Computed values

| Crystal | Space group | System | Theory | Remark | Result |
|---|---|---|---|---|---|
| pseudomorphic Ti/Al(111) | - | 2-monolayer film | r2SCAN+rVV10 | - | workfunction 4.17 eV; shortest adlayer–Al(substrate) interatomic distance, first adlayer 2.83 Å; surface-layer spin moment per atom, magnitude, from Hirshfeld analysis 1.31 Bohr magnetons; d-band center of the topmost atomic layer (EF = 0) 1.24 eV |
| reaction B2* → 2 B* on Si-terminated C54-TiSi2(111) | - | - | RPBE//rev-vdW-DF2 | the saddle has no imaginary mode on a rigid slab; the surface itself rearranges; the barrier may be too low, as DFT didn't follow the whole path | activation energy from the adsorbed reactant 1.64 eV |
| cassiterite (tin(IV) oxide) | - | Na_Sn, BTE-RTA, T = 300 K, q = -3, n_def = 1e20 cm⁻³, carrier-phonon scattering not included | r2SCAN + T-matrix and Boltzmann transport | this method missed its lab check on dopants that give free carriers; the defect's scattering is probably a little low; the change in the bonds probably reaches beyond the atoms calculated | ν at 50% cumulative κL 2.4 THz; phonon mean free path at 50% cumulative thermal conductivity 88 nm |
| gas-phase reaction HfCpCl3 + Si(NH2)4 → Hf(NHSi(NH2)3)Cl3 + CpH | - | second reactant: a molecular model of an amino group; surface modeled: silicon nitride | CCSD(T)//ωB97X-D3(BJ) | not checked against measurements; the pair has a much lower bound form, so the molecule may stay on the site instead; the new group bends back onto the metal, which a surface may not allow | ΔH_rxn at 298 K 10.9 kJ/mol |
| aqueous Ge(OH)3-OSi(OH)3 + HCl reaction (Ge–O cleavage, SiGe oxide cluster model) | - | 3 additional explicit water molecules, 1 M preassociated etchant, associative pathway | B3LYP-D4/C-PCM | this method missed its lab check | Gibbs free energy increase at 25 °C between the two points that define the ωB97M-V barrier 17.3 kJ/mol |
| amorphous ternary oxide containing indium and gallium in a mole ratio of 3 to 1 | - | O atom (bonded to 2 In and 1 Ga; 3.85 Å from the defect) at interstitial H (charge +1; as a hydroxyl; nearest metals In at 2.5 Å, In at 2.6 Å, In at 2.8 Å, In at 2.9 Å and In at 2.9 Å) | LAK on r2SCAN geometries | such values missed their lab check; a learned potential made the glass | oxygen-17 quadrupolar coupling C_Q 5.17 MHz |
| Sc-doped wurtzite GaN with Sc on 66.7% of cation sites | - | zero stress, single Sc32Ga16N48 SQS, monodomain state | r2SCAN | not checked against measurements | elastic stiffness constant C11 257 GPa; elastic stiffness constant C12 172 GPa; elastic stiffness constant C13 121 GPa; elastic stiffness constant C33 144 GPa; elastic stiffness constant C44 117 GPa |
| the gas-phase ion-pair formation e⁻ + MoO(acac) → Mo(acac)⁺ + O⁻ + e⁻ | - | acac: acetylacetonato | B2GP-PLYP-D3(BJ)//ωB97X-D3(BJ) | not checked against measurements; a ground state's spin is unsure | thermochemical threshold at 0 K 11.37 eV |
| perovskite-type SrTiO3 in which barium replaces 1 of the strontium atoms in 4 formula units | - | (111) film at -2% biaxial strain, space group Pm, pseudocubic axes a ≤ b ≤ c | r2SCAN+rVV10 | not checked against measurements; functionals disagree on how polar it is; for one orientation of the dopants; the cell is polar, so this may be a frozen ferroelectric's response; omits the quantum motion that keeps real SrTiO3 non-polar; includes local shifts around the defects | ionic polarisation using formal charges 7.0 μC/cm² |
| ZrO2 | P42/nmc | interstitial Ru | DD-RSH-CAM | a lower state may be missing; less sure for a partly filled d or f shell; this method missed its lab check | trap level Et − Ev (+2/+3) 2.77 eV; trap depth Ec − Et (+2/+3) 3.90 eV |
| a single Ir adatom at a B step (with a triangular microfacet), with Ge in every second site of its edge, of Ir(111) | - | - | r2SCAN+rVV10 | this method missed its lab check on barriers; the adatom is metastable, as it's lower once it enters or rearranges the surface; the added element's arrangement is assumed | hopping activation energy on the upper side of the step, on the terrace 0.325 eV; ledge diffusion barrier, hopping at the foot of the step 1.041 eV; Ehrlich–Schwoebel barrier for hopping (step-descent saddle energy minus terrace saddle energy) 0.012 eV; Ehrlich–Schwoebel barrier for exchange (step-descent saddle energy minus terrace saddle energy) -0.558 eV |
| gaseous 4-ClC6H4NH2 | - | name: 4-chloroaniline | ωB97X-D3(BJ) | - | Hirshfeld charge of the NH2 group 0.05 e; lowest Hirshfeld net atomic charge for carbon with no bonded hydrogen neighbour -0.02 e; most positive Hirshfeld partial charge on any carbon atom not bound to hydrogen 0.04 e; lowest net charge of one CH group from Hirshfeld population analysis -0.01 e; most positive Hirshfeld fragment charge of any CH unit 0.01 e; net atomic charge of chlorine in the Hirshfeld scheme -0.06 e |
| free pair of neutral carbon and rhodium atoms | - | lowest state found, referenced to the free atoms | scalar-relativistic r2SCAN | not checked against measurements | interaction energy at a separation of 0.15 Å 8896.4 eV; interaction energy at a separation of 0.2 Å 5249.6 eV; interaction energy at a separation of 0.25 Å 3320.3 eV; interaction energy at a separation of 0.3 Å 2175.2 eV; interaction energy at a separation of 0.35 Å 1475.4 eV; interaction energy at a separation of 0.4 Å 1036.1 eV |
| polar orthorhombic (Pca21) Hf0.5Zr0.5O2 with Ga on 6.25% of the cation sites and Ta on 6.25% of the cation sites | - | stress-free, one quasi-random Hf14Zr14Ga2Ta2O64 cell, uniform polarization reversal through the tetragonal structure | r2SCAN+rVV10 | not checked against measurements | polarization switching barrier 38.0 meV per formula unit; ΔE between final and initial polarization states, E_final − E_initial, with dopants kept on their original sites 2.5 meV per formula unit; ½ΔP on switching, c-axis component 49.7 μC/cm² |
| InGaZnO4 with an amorphous structure | - | Ga atom (bonded to 5 O; 3.95 Å from the defect) at an O vacancy (charge +2; the missing O was bonded to 3 In and 1 Zn; nearest metals In at 2.2 Å, In at 2.4 Å, Zn at 2.5 Å, In at 2.5 Å and Zn at 3.1 Å) | r2SCAN | such values missed their lab check; a learned potential made the glass | NQCC C_Q for Ga-71 -15.7 MHz; electric field gradient asymmetry parameter 0.84 |
| bond scission in adsorbed CH4 yielding CH3* + H* on the Ni/Si termination of NiSi(010) (Miller indices for b < a < c) | - | - | RPBE//rev-vdW-DF2 | not checked against measurements | ΔrE for separately adsorbed species -0.24 eV |